At the PBE level, the (010) surface of FeCoB (Ima2) (5.0 Å film) shows a work function of 3.86 eV.
According to MS2, a (0001) film of Rh (roughly 11 angstroms thick) has a work function of 5.25 eV.
At the PBEsol level, the (010) surface of Hf3Zr2C5 (Immm) (9.3 Å film) shows a work function of 4.02 eV.
At the PBEsol level, the (100) surface of LaNi2P2 (No. 139) (d_slab = 8.0 Å) shows a work function of 3.96 eV.